crystal & space group & theory & result \\
\hline
Ba$_3$Fe$_2$O$_5$ & Immm, No. 71 & CHGNet 0.3.0 (machine-learned potential) & VRH shear modulus G 29.09 GPa; Young's modulus (Voigt–Reuss–Hill average) 76.91 GPa; polycrystalline Poisson's ratio ν (Hill average) 0.322; speed of sound (longitudinal, polycrystalline) 4.412 km s⁻¹; shear sound speed (polycrystalline) 2.261 km s⁻¹; Debye temperature Θ$_D$ from the average sound velocity 289.8 K \\
cubic perovskite BaNbO3 & Pm-3m & PET-MAD-S 1.6 (machine-learned potential) & VRH shear modulus G 94.20 GPa; Young's modulus (Voigt–Reuss–Hill average) 238.4 GPa; second-order elastic constant C$_{11}$ 324.7 GPa; second-order elastic constant C$_{12}$ 91.96 GPa; second-order elastic constant C$_{44}$ 81.75 GPa; polycrystalline Poisson's ratio ν (Hill average) 0.266 \\